First-principles data

DFT (PBEsol) gives Ge1 Pb3 S1 Se2 Te1 [C2/m] (in the unit cell of Pb3SnTeSSe2) (remark: doubtful: the gap is so narrow that the bands may be inverted) an electron effective mass m* of 0.14 m_0. SCAN predicts that Bi1 Co1 Ti1 [F-43m] has an electron effective mass m* of 1.91 m_0. HSEsol gives Ac1 Cs1 Se2 [P63/mmc] an electron effective mass m* of 0.51 m_0. TASK gives LiAgAl2Se4 [I-42m] an electron effective mass m* of 0.27 m_0. r2SCAN meta-GGA gives C8H6CrO4 [P-1] (remark: doubtful) an electron effective mass m* of 8.56 m_0. r2SCAN+D3(BJ) predicts that CSe [Pnma] has an electron effective mass m* of 1.06 m_0. HSE06 hybrid DFT predicts that B2 Pb1 Te4 [I422] (remark: doubtful) has an electron effective mass m* of 0.41 m_0. LAK predicts that Be1 Mn1 S2 [I-42d] (4.5 GPa) (remark: doubtful) has an electron effective mass m* of 2.39 m_0.